Simulation summary

## As vacancy near the Al2O3/In-terminated InAs(001) interface, 8.2 Å into the InAs from interface 2, the lower cation-terminated (001) face of InAs against Al2O3, at a site bonded to 4 In
DFT (r2SCAN) results
remark: one site in one model; a charge may be bound only by the small cell; the same calculation in HSE06 missed its lab check
effective correlation energy U_eff at charge state -1: 0.70 eV

## a-InGaZnO (In:Ga:Zn = 2:3:1), O atom (bonded to 1 In, 1 Ga and 1 Zn at 1.84 to 2.07 Å), quenched, defect-free, sample ID 4
LAK on r2SCAN geometries results
remark: such values missed their lab check; a learned potential made the glass
electric quadrupole coupling constant C_Q of the O-17 nucleus: 4.85 MHz

## hexagonal La2O3 (P-3m1), Ge at the La position neighboring Ge at the La position (GeLa–GeLa), charge +1, spin 1/2, about C1 symmetry, nucleus: O with 1 Ge at 1.79 Å and 2 La at 2.44 to 2.45 Å, 2.74 Å from the atom with the most spin
hybrid DFT (HSE06) results
remark: this charge is never the stable one
Fermi contact hyperfine coupling a_iso of ¹⁷O: -43.1 MHz
¹⁷O anisotropic HFCC A_aniso (A∥ = A_iso + 2A_aniso): -6.68 MHz
¹⁷O nuclear quadrupole coupling e²Qq/h: -4.41 MHz
η: 0.40
Voronoi atomic spin population ρ: 0.055 electrons
site-projected net spin of s character (PAW sphere): 0.005 electrons

## amorphous In2O3, O atom (bonded to 4 In at 2.10 to 2.32 Å), quenched, defect-free, sample ID 5
LAK on r2SCAN geometries results
remark: such values missed their lab check; a learned potential made the glass
electric quadrupole coupling constant C_Q of the O-17 nucleus: 2.48 MHz

## GaInZnO4 (R3m), Si at the O position (SiO), site: O, ordered, coordinated by 1 Zn + 3 In, charge +4, Si relaxed off the lattice site, akin to an interstitial adjacent to a vacancy, no free-carrier scattering, averaged over directions
PBEsol (partly with r2SCAN force constants) + T-matrix and Boltzmann transport results
remark: the same calculation in r2SCAN missed its lab check on dopants that give free carriers; the defect's scattering is probably a little low; the real, disordered material conducts heat much less well; rough, as an atom is too loosely held to be harmonic
defect density threshold for 10% suppression of κ_ph at T = 300 K: 4.8e+18 cm⁻³
defect density threshold for 50% suppression of κ_ph at T = 300 K: 8.4e+19 cm⁻³

## isolated Ni adatom on Rh(111) under 1.5% biaxial compressive strain
transition-state theory on RPBE with PBEsol's prefactor results
remark: not checked against measurements; functionals disagree on its spin
rate constant k_hop(25 °C) per path, easiest direction: 9.3e+09 s⁻¹
rate constant k_hop(100 °C) per path, easiest direction: 2.8e+10 s⁻¹
rate constant k_hop(250 °C) per path, easiest direction: 1e+11 s⁻¹

## Al(N,N'-diisopropylacetamidinate)(C2H5)* → Al(C2H5)* + N,N'-diisopropylacetamidinate* on Al-terminated Ni2Al3(10-11), iPr-amd: N,N'-diisopropylacetamidinate
harmonic transition-state theory on RPBE//rev-vdW-DF2 results
log10 of the forward rate coefficient in s⁻¹ at 200 °C: 6.0
log10 of the forward rate coefficient in s⁻¹ at 300 °C: 7.5
log10 of the forward rate coefficient in s⁻¹ at 400 °C: 8.6
log10(k_rev/s⁻¹) at 300 °C, per site at unit coverages: -1.7

## bare GaN(10-10) surface, surface Ga atom (bonded to 3 N, and to Cl of the adsorbate; 0.1 Å below the adsorbate-free surface's top heavy atom; Ga-N 1.89 to 1.99 Å, Ga-adsorbate Cl 2.25 Å; one of 2 alike) beside intact adsorbed TaCl5, adsorbed at an areal density of 1.01/nm²
HSE06 ΔSCF on r2SCAN+rVV10 geometries results
remark: its lab check passed, but had no case like this; partly dissociated, with a bond stretched by over 18%
Ga 2p3/2 relative binding energy (substrate line set to zero): 0.99 eV

## gas-phase reaction Mo((CH3)3CN)2(N(CH3)2)2 + SiH3OH → Mo((CH3)3CNH)((CH3)3CN)(N(CH3)2)2(OSiH3), second reactant: a molecular model of a lone silanol, in its smallest model; surface modeled: silica
r2SCAN-D4//ωB97X-D3(BJ) results
remark: not checked against measurements
activation enthalpy at 298 K relative to the separated reactants on the singlet surface: 1.7 kJ mol⁻¹

## interface model of orthorhombic Hf0.5Zr0.5O2(100) on a-SiO2, Hf atom (bonded to 1 N at 2.00 Å and 5 O at 2.00 to 2.31 Å; bonded to the added N; 0.6 Å into the orthorhombic Hf0.5Zr0.5O2 from the interface) at an O vacancy with added N (charge -1; 0.8 Å into the orthorhombic Hf0.5Zr0.5O2 from the interface) in a stack
r2SCAN ΔSCF on HSE06 geometries results
remark: atoms' shifts narrowly missed their lab check; one small model of the interface; the alloy is an ordered stand-in; the frozen core made Hf's shifts 21% too large in test molecules
Hf 4f BE shift vs. the same atom without the defect: -0.97 eV

## zinc-blende ZnSe, Al at the Zn position neighboring Li at the Zn position (AlZn–LiZn), charge 0, Cs symmetry, local vibrational mode: the 3rd highest of 6, shared by the defect's Al and Li
HSE06 at r2SCAN's lattice results
ω_harm (64-site cell, 1 k-point): 380 cm-1

## the gas-phase ligand exchange MoH2Cp2 + SiCl4 → MoHCp2Cl + SiHCl3
transition-state theory with Eckart tunneling on PW6B95-D3(BJ)//ωB97X-D3(BJ) results
remark: not checked against measurements
log₁₀ of the rate coefficient in cm³ molecule⁻¹ s⁻¹ at 100 °C in the high-pressure limit: -32.3
log₁₀ of the rate coefficient in cm³ molecule⁻¹ s⁻¹ at 200 °C in the high-pressure limit: -28.6
log₁₀ of the rate coefficient in cm³ molecule⁻¹ s⁻¹ at 300 °C in the high-pressure limit: -26.3
log₁₀ of the rate coefficient in cm³ molecule⁻¹ s⁻¹ at 400 °C in the high-pressure limit: -24.6